Calculated properties

formula & symmetry & method & B0 [GPa] \\
\hline
hexagonal TiCrAs & P-62m & DFT (r2SCAN) & 116 \\
RbGeB3O7 & Pna21 & DFT (r2SCAN) & 34 \\